1. Ta2Al3Co3 [No. 21]: EAM (force field) (remark: doubtful: it relaxed to a cell whose proportions differ from the given one's by over 8%) highest Γ-point phonon frequency of the simulation cell 345.0 cm⁻¹, enthalpy of mixing ΔH_mix from the I4/mmm end members TaAl3 and TaCo3 -10.89 meV/atom
2. NiSnF6 [No. 148], ε = -3% along [0001], all other strain components zero: PBEsol net magnetization 0.25 μB/atom
3. Mg2RhAl3 [P63/mmc]: r²SCAN room-temperature resistivity 19.2 uOhm cm
4. Pd5In2Cu [No. 139]: PBEsol (remark: without LO-TO splitting) highest-frequency Γ mode without LO–TO splitting 222 cm⁻¹
5. Mg2LaAgF8 [No. 139]: r²SCAN ε(0) 14.0
6. HfSc3Pd2Au6 [I4mm]: PET-OMat-S (machine-learned potential) bulk elastic modulus 126 GPa
7. HfZr3Pd8 [No. 71]: PET-MAD-S 1.6 (machine-learned potential) average volume per atom 17.0 Å³/atom
8. HfTiZn2 [Fm-3m]: PET-OMAD-S (machine-learned potential) average volume per atom 16.2 Å³/atom